First-principles data

crystal; symmetry; system; experiment; method; remark; γ_surf [J m⁻²]
MnAs; Pnma; (100) surface, 5.4 Å film; -; DFT-PBEsol; -; 2.02
Hf₂ZrTa₃N₆ (hafnium zirconium tantalum nitride); P6̄2m; (101̄0) facet, film 9.2 angstroms in thickness; -; DFT-PBE; -; 2.35
TaNbAsP; Imm2; (010) surface, 6.8 Å film; -; DFT-PBEsol; -; 2.73
α-iron; -; (111) facet, film 9.8 angstroms in thickness; Fe (Im-3m): mean surface energy = 1.95 J/m² (in ultra high vacuum or helium); DFT-PBE; -; 2.77
GaAl₄P₅ (gallium aluminum phosphide); R3m; (112̄0) facet, film 5.8 angstroms in thickness; -; DFT-PBE; -; 0.92
ZrPtGe₂ (zirconium platinum germanide); Pmn2₁; (010) facet, film 12.5 angstroms in thickness; -; MACE-MPA-0 (machine-learned potential); -; 1.12
Mg₂Zn₃Te₅ (magnesium zinc telluride); R3m; (010) facet, film 4.4 angstroms in thickness; -; r2SCAN+D4; -; 0.34
HfZr4Se10; R-3m; (10-11) surface, 8.5 Å film; -; DFT-PBE; doubtful: it includes the strain energy of another functional's geometry; -0.06
Au-Cu-Al compound AuCuAl₂; P2₁/m; (001) facet, film 6.3 angstroms in thickness; -; DFT (LDA); doubtful: it includes the strain energy of another functional's geometry; 1.96
CdSeSnTe; R3m; (112̄0) facet, film 8.7 angstroms in thickness; -; DFT-PBEsol; doubtful: it includes the strain energy of another functional's geometry; 0.33
zinc-blende CdS; F-43m; (110) surface, 12.6 Å film; -; Stillinger-Weber (force field); -; 0.92
B2 MnV; -; (110) facet, film 15.9 angstroms in thickness; -; DFT (LDA); doubtful; 3.61
Mn; Fm-3m; (111) surface, 14.2 Å film; -; revPBE; doubtful: it includes the strain energy of another functional's geometry; 2.45
NaPF₆ (sodium hexafluorophosphate); Fm3̄m; (001) facet, film 3.9 angstroms in thickness; -; PBE+D3(BJ); doubtful: it includes the strain energy of another functional's geometry; 0.16
Ta₂NbN₃ (tantalum niobium nitride); P6̄2m; (101̄0) facet, film 13.5 angstroms in thickness; -; PET-MAD-S 1.6 (machine-learned potential); -; 3.25
GeSc₂Te₄; I4̄m2; (100) facet, film 8.7 angstroms in thickness; -; SCAN; doubtful: it includes the strain energy of another functional's geometry; 0.32